crystal	space group	system	theory	remark	result
Pd2F5	P-1, no. 2	neutral point defect Va_Pd (site 2 of 2), 28-atom cell	GGA-PBEsol	-	N(E) within ~0.4 eV of EF 0.477 states/eV per atom
LiSr2AgO4	P4/mmm, no. 123	neutral point defect Va_O, 32-atom cell, from the pure elements	r2SCAN+D3(BJ)-ATM	-	defect formation enthalpy ΔHf 2.27 eV
WMoSe4	R3m, no. 160	neutral point defect Mo_Se (site 4 of 4), 24-atom cell, from the pure elements	MACE-MPA-0 (machine-learned potential)	doubtful: it includes the strain energy of another functional's geometry	defect formation enthalpy ΔHf 4.20 eV
Pb3Zn2S5	C2/m, no. 12	neutral point defect Pb_Zn, 30-atom cell, from the pure elements	optPBE-vdW	doubtful: it includes the strain energy of another functional's geometry	defect formation enthalpy ΔHf 0.16 eV
Ta3Al2C	P4132, no. 213	-	PET-OMAD-S (machine-learned potential)	-	V/N 14.5 Å^3/atom
Mn6Co5Ni(001) surface	Immm, no. 71	18.0 Å film	GGA-PBEsol	-	N(E) within ~0.2 eV of EF 1.024 states/eV per atom; spin polarization ratio near the Fermi energy 44.53 %; largest local spin magnetic moment μ_spin 3.310 μ_B
Sc2SiGe	Pm, no. 6	-	GGA-PBEsol	-	N(E) within ~0.4 eV of EF 0.519 states/eV per atom; mixing energy relative to ScSi and ScGe in the Cmcm structure 7.132 meV atom⁻¹
BaMgAg2In2	C2/m, no. 12	-	HSE	-	N(E) within ~0.4 eV of EF 0.435 states/eV per atom
Cd2ZnSe3(11-20) surface	P3m1, no. 156	4.2 Å film	r²SCAN	-	ionization potential (IP) 6.04 eV
Ag2GeTe3(110) surface	Cmc21, no. 36	6.6 Å film	HSE	-	electron affinity 4.08 eV
WAl12	Im-3, no. 204	-	HSE	-	N(E) within ~0.4 eV of EF 0.263 states/eV per atom
Zr2Ir2CoNiAl2	P-4m2	neutral Co vacancy, 32-atom cell, from the pure elements	PET-OMat-S (machine-learned potential)	-	defect formation enthalpy ΔHf 0.47 eV